{"compound": "wz-GaN with a cation-site Lu concentration of 8.33%", "system": "(0001) epitaxial film, -3% biaxial strain, alloy modeled by one Ga44Lu4N48 SQS", "method": "r²SCAN", "remark": "not checked against measurements", "k_t^2 [%]": 0.5}